1. barium tin lead oxide (Ba2SnPbO6) (R3, No. 146): GGA-PBEsol formation energy per atom -1.98 eV/atom
2. cadmium yttrium silicide (Cd2YSi2) (I4/mmm, No. 139): TPSS (remark: doubtful: it includes the strain energy of another functional's geometry) formation energy per atom -0.20 eV/atom
3. Ir3Pd3Ge2Si (P-6, No. 174): r²SCAN formation energy per atom -0.35 eV/atom
4. CsRbHgO2 (I4mm): LAK formation energy per atom -1.15 eV/atom